First-principles data

With DFT-r2SCAN, we obtain for ErYAl$_{2}$O$_{6}$(001) surface (Pmc2$_{1}$, no. 26) a surface formation energy of 1.76 J/m2.

Calculations on AgHg$_{2}$AlTe$_{4}$(001) surface (I$\bar{4}$, no. 82) with DFT-r2SCAN yield a surface formation energy of 0.26 J/m2.

Calculations on BaDyCuTe$_{3}$(001) surface (Cmcm, no. 63) with r²SCAN+rVV10 yield a surface formation energy of 0.61 J/m2.

With r²SCAN+rVV10, we obtain for the (001) surface of RbNaTe (P4/nmm) a surface formation energy of 0.21 J/m2.

With DFT-r2SCAN, we obtain for Ba$_{3}$Lu$_{2}$O$_{5}$Te(001) surface (P4/mmm, no. 123) (remark: may be polar) a surface formation energy of 1.41 J/m2.

Calculations on Li$_{2}$ZrP$_{2}$(0001) surface (P$\bar{3}$m1, no. 164) with DFT-r2SCAN yield a surface formation energy of 0.38 J/m2.

With r²SCAN+rVV10, we obtain for a (001)-oriented surface of CrO(PO$_{4}$) (P4/n, no. 85) a surface formation energy of 0.23 J/m2.

Calculations on Ga$_{2}$PbTe(001) surface (I$\bar{4}$2d, no. 122) with r²SCAN+rVV10 yield a surface formation energy of 0.55 J/m2.